Simulation summary

Task: estimate the rev-vdW-DF2 result for TlAgSe (P4/nmm).
Answer: median of the energy distribution of optical transitions 2.316 eV

Q: What does r2SCANh give for GaAlSc2N4 (Pm, monoclinic) (superlattice, 1/1 stacking)?
A: The median of the energy distribution of optical transitions is 7.434 eV.

Task: estimate the LAK result for ordered GeSe0.5Te0.5 (Pm, monoclinic).
Answer: median of the energy distribution of optical transitions 2.835 eV

Q: What does PBEsol give for SrGeO3 (Pm-3m, cubic)?
A: The median of the energy distribution of optical transitions is 8.775 eV.